Calculated properties

Within r2SCAN, averaged at 300 K, GaBaSbO (No. 63) is found to have a ⟨m$_h$*⟩ of 0.58 m0. TlK$_3$F$_4$ (No. 139) was studied in a calculation of effective masses (r2SCAN on HSE06's structure, without spin-orbit coupling), where its ⟨m$_h$*⟩ equals 0.83 m0, its electron density-of-states effective mass equals 3.01 m0, its m*$_e$ along the lightest axis equals 0.72 m0, its effective electron mass m$_n$* in the direction of largest mass equals 2.55 m0, its energy of the next band above the CBM at the same k-point, relative to the CBM equals 0.71 eV and its m*$_{DOS}$,h equals 2.00 m0. tetragonal CrRbF$_3$ perovskite was studied in r2SCAN+rVV10, averaged at 300 K, where its ⟨m$_h$*⟩ equals 4.20 m0. ScSiTe$_3$ (No. 148) was studied in r2SCAN+D4, averaged at 300 K, where its ⟨m$_h$*⟩ equals 0.48 m0. Within r2SCAN, averaged at 300 K, ZrK$_2$TeO$_6$ (No. 225) is found to have a ⟨m$_h$*⟩ of 2.00 m0. Within a calculation of effective masses (r2SCAN on HSE06's structure, without spin-orbit coupling), CdTl$_2$O$_2$ (No. 164) is found to have a ⟨m$_h$*⟩ of 0.73 m0, an electron density-of-states effective mass of 0.22 m0, a m*$_e$ along the lightest axis of 0.15 m0, an effective electron mass m$_n$* in the direction of largest mass of 0.28 m0, an energy of the next band above the CBM at the same k-point, relative to the CBM of 3.24 eV and a m*$_{DOS}$,h of 2.43 m0. α-lithium gallate (No. 166) was studied in r2SCAN, averaged at 300 K, where its ⟨m$_h$*⟩ equals 1.56 m0. 2H-MoTe2 (P63/mmc) was studied in r2SCAN+D4, averaged at 300 K, where its ⟨m$_h$*⟩ equals 1.33 m0.